Computed values

Si: silicon with 2 B added and 3 Si removed, structure 62dae7 was studied in PBEsol, where its energy from the start equals 0.09 eV.

HfO2: the (−111) surface of monoclinic HfO2 with 2 F and 1 H added, structure a30c7d was studied in PBEsol, where its energy from the start equals -2.05 eV.

MgO: MgO with 1 C, 2 O, 1 Ti and 1 H added, and 1 Mg removed, in charge state +1, structure bfb425 was studied in PBEsol, where its energy from the start equals -0.30 eV.

MoS2: monolayer MoS2 with 3 H added and 1 S removed, structure 1688d9 was studied in PBEsol, where its energy from the start equals 0.00 eV.

Within r²SCAN, SiC: 4H-SiC with 1 B and 1 N added, and 1 C removed, structure cd8cce is found to have an energy from the start of -3.11 eV.

Within PBEsol, Ge: the Ge(001) surface with 3 O and 2 H added, structure d8f426 is found to have an energy from the start of 0.10 eV.

Within r²SCAN, the (111) surface of copper after addition of 2 Si and 2 H (geometry 465629) is found to have an energy from the start of -0.50 eV.

Within PBEsol, SiO2: α-quartz with 2 O added, structure 046150 is found to have an energy from the start of -2.28 eV.

MoTe2: monolayer MoTe2 with 3 Mo added, structure fd44fc was studied in PBEsol, where its energy from the start equals 0.83 eV.

BN: monolayer hexagonal BN with 3 Si added, structure 2e857d was studied in PBEsol, where its energy from the start equals -6.68 eV.

Within PBEsol, GaN: GaN with 3 F added and 1 Ga removed, in charge state +1, structure b4c29f is found to have an energy from the start of -0.20 eV.